Calculated properties

r2SCAN+rVV10 predicts that an orthorhombic (Pca2_1) Hf$_{0.5}$Zr$_{0.5}$O$_2$(001) ferroelectric capacitor with Ti-terminated TiN(111) electrodes at zero bias (8 cation planes thick, ordered alloy, rock-salt TiN strained to fit the film, abrupt single-domain model, polarization counted from cubic fluorite, polarized from bottom to top, with one added H atom between cation planes 5 and 6 from the bottom, one per 79 Å², neutral cell, planes counted from the interface that the polarization points away from) (remark: not checked against measurements; the film became distorted at an interface) has a defect-induced band shift relative to the Fermi level in cation plane 7 of 0.13 eV and a defect-induced band shift relative to the Fermi level in cation plane 8 of 0.06 eV.